crystal & symmetry & theory & mean distance between the silicon site and the 4 closest atoms [Å] \\
\hline
Si3Ge7 & Cm & DFT-PBE & 2.418 \\
Si$_{3}$Ge$_{5}$ & Pm & DFT-PBEsol & 2.407 \\